Computed values

1. Mg5 Zn1 (10-10) [R32], 7.7 Å thick film: HISS computed E<sub>g</sub> 0.00 eV
2. Ag2 Ca3 (100) [P4/mbm], 16.0 Å thick film: HSE06 computed E<sub>g</sub> 0.00 eV
3. Cs4RhO4 [I4/m], (100) surface, 12.9 Å film: r²SCAN (remark: not the ground state) computed E<sub>g</sub> 0.97 eV
4. Al1 N1 Nb1 Ti1 (11-20) [P-6m2], 4.5 Å thick film: GAM computed E<sub>g</sub> 0.00 eV
5. Au1 Ca1 La1 Pd1 (110) [F-43m], 12.7 Å thick film: HSEsol+SOC computed E<sub>g</sub> 0.00 eV
6. Ag2 Ba1 Pd1 (10-10) [R-3m], 8.0 Å thick film: HSEsol computed E<sub>g</sub> 0.00 eV
7. ordered MgSn<sub>0.5</sub>Si<sub>0.5</sub>P<sub>2</sub> (100) [I-4], 8.7 Å thick film: N12-SX computed E<sub>g</sub> 1.65 eV
8. Cr1 Cu4 Fe1 Se8 Si2 [Amm2]: PBEsol computed E<sub>g</sub> 0.00 eV
9. Al1 Co2 U2 (100) [P4/mbm], 7.0 Å thick film: PBEsol computed E<sub>g</sub> 0.00 eV
10. Ni1 Pt2 Ta1 (100) [Pmmn], 6.6 Å thick film: SG4 computed E<sub>g</sub> 0.00 eV
11. Fe4 Ir1 Ru4 [I4/mmm]: HSE06 computed E<sub>g</sub> 0.00 eV
12. Fe1 Mo2 Ta3 [P4/mmm]: HISS computed E<sub>g</sub> 0.00 eV
13. Se1 Sr6 Te5 (010) [C2/m], 13.9 Å thick film: PBEsol computed E<sub>g</sub> 1.41 eV
14. Br2 F1 Y1 [Immm], sheet, 4L: HSE06+D3 computed E<sub>g</sub> 4.94 eV
15. Cs2Ag4BrCl5 [Amm2]: HSE06@PBE computed E<sub>g</sub> 3.58 eV
16. Cd2 Cs2 O1 Se2 (010) [C2/m], 6.5 Å thick film: HISS+SOC computed E<sub>g</sub> 2.87 eV
17. ZnInNO [Pmc21], (010) surface, 17.4 Å film: HISS+SOC computed E<sub>g</sub> 1.56 eV
18. Fe2PtNi4 [Cm], (010) surface, 6.4 Å film: r2SCAN+rVV10 computed E<sub>g</sub> 0.00 eV
19. Al4 Ge1 Pt1 [P4/mmm]: HSE06 computed E<sub>g</sub> 0.00 eV
20. ordered Ga<sub>0.6</sub>Al<sub>0.4</sub>P (100) [C2], 17.2 Å thick film: HSE06 computed E<sub>g</sub> 1.95 eV
21. Sc2CoSiGe [C2/m], (001) surface, 8.3 Å film: GAM computed E<sub>g</sub> 0.00 eV
22. GeBi2Se4 [Cm]: HSE06 computed E<sub>g</sub> 0.49 eV
23. Hf2 Se6 Ta1 [R-3], sheet, 3L: r2SCAN+D3(BJ) computed E<sub>g</sub> 0.00 eV
24. Co1 Pt3 (110) [Pmmm], 6.6 Å thick film: HSE06 computed E<sub>g</sub> 0.00 eV
25. Fr2Na3Br5 [C2/m], (010) surface, 7.0 Å film: HSE12 computed E<sub>g</sub> 4.87 eV
26. ordered Hf<sub>0.8</sub>Ti<sub>0.2</sub>C (100) [I4/m], 7.2 Å thick film: HSE06 computed E<sub>g</sub> 0.00 eV
27. Cd2 S2 Te1 Zn1 (010) [Cm], 4.1 Å thick film: HISS+SOC computed E<sub>g</sub> 3.50 eV
28. ordered PtSe<sub>1.8</sub>Te<sub>0.2</sub> [Cm], sheet, layer count 1: LDA computed E<sub>g</sub> 1.02 eV
29. Al6 As2 N1 P3 [Pm]: PBE0 computed E<sub>g</sub> 1.52 eV
30. Br2 Sr2 Te1 [R-3m], sheet, layer count 1: HSEsol+SOC computed E<sub>g</sub> 3.42 eV
31. Bi1 K3 O4 (010) [P-1], 12.3 Å thick film: r²SCAN computed E<sub>g</sub> 1.82 eV
32. Co1 Ni2 Pd1 (100) [I-4m2], 5.4 Å thick film: HISS computed E<sub>g</sub> 0.00 eV